| formula | symmetry | theory | remark | result |
|---|---|---|---|---|
| Rb2NaAmI6 | #166 | r2SCAN+rVV10 | - | valence band effective density of states Nv at 300 K 2.1e+20 cm⁻³; VB1–VB2 splitting in the spin channel of the VBM 0.00 eV; energy spacing ΔE between the α- and β-spin valence-band tops 0.39 eV |
| Na3AcNp2Te6 | #12 | r2SCAN+rVV10 | - | electron DOS effective mass 0.66 m_0; NC (300 K) 1.3e+19 cm⁻³; ΔE to next CB (same spin) 0.21 eV; exchange splitting between the conduction band minima of the two spin channels 0.35 eV; hole mass 0.83 m_0; mdh* 0.54 m_0 |
| VMo8 | #139 | r²SCAN | - | ΔHf -0.05 eV per atom |
| CaMnRhAs2 | #119 | r²SCAN | - | electric field gradient Vzz at Ca -0.37 ×10²¹ V/m²; EFG asymmetry parameter η at the Ca site 0.03; magnitude of the Ca quadrupole coupling constant 0.369 MHz; frequency of the uppermost Ca NQR line 0.079 MHz; electric field gradient Vzz at Mn 1.48 ×10²¹ V/m²; EFG asymmetry parameter η at the Mn site 0.24 |
| C22H24O16Sm2 | #2 | r2SCAN+rVV10 shifted to the HSE06 gap | 4f levels left out | direct absorption onset at α = 1 μm⁻¹ 4.65 eV; computed absorption onset energy minus bandgap 0.11 eV; direct absorption onset at α = 10 μm⁻¹ 4.68 eV; α at 589 nm (direct transitions only) 0.00 per μm; ideal solar cell efficiency η (thickness L = 0.5 μm, direct absorption) 0.0 % |
| C13H15FO2 | #2 | r2SCAN+rVV10 | - | electron effective mass at 6° from the b axis 7.0 m_0; effective electron mass at 17° to the a* axis 14 m_0; electron effective mass me* at 21° to [10−1] 21 m_0 |
| ErPN2 | #11 | HSE06 | 4f levels left out | computed Eg (direct) 1.04 eV |
| Fe3Co2 | #123 | r²SCAN | - | R(450 nm) 51 %; R(550 nm) 52 %; R(633 nm) 53 %; R(650 nm) 53 % |